Formula, Method, ΔEc (second layer relative to the first layer) [eV], ΔEv (first layer relative to the second layer) [eV], Calculated bandgap of the first layer [eV], Calculated bandgap of the second layer [eV]
In0.6875Al0.1875Ga0.125As/AlAsSb (Sb content 18.75%) heterojunction on InP(001), HSE06 + SOC, 0.547, 0.150, 0.794, 1.491
CdSTe (Te content 87.5%)/Cd0.625Mg0.375Se0.125Te0.875 heterojunction on CdTe(001), HSE06 + SOC, 0.420, 0.204, 1.099, 1.723